Calculated properties

| formula | symmetry | case | functional | remark | result |
|---|---|---|---|---|---|
| ordered Hf1.75Ti0.25CN | Pmm2 | Mo_Hf (site 5 of 5), 1/14 substitution | DFT-PBE | - | density of states within about 0.4 eV of the Fermi level 0.258 states/eV per atom |
| Ba1 Mg4 Y1 | P-6m2 | - | WC | - | density of states within about 0.4 eV of the Fermi level 0.922 states/eV per atom |
| Al6 Mo1 Nb1 | P4/mmm | - | PBEsol+U | doubtful | density of states within about 0.4 eV of the Fermi level 0.364 states/eV per atom |
| Fe1 Hf4 Sb2 Sc2 | Amm2 | - | SCAN | - | density of states within about 0.4 eV of the Fermi level 0.757 states/eV per atom; energy of mixing from Sc6FeSb2 and Hf6FeSb2 in the P-62m structure 69.22 meV/atom |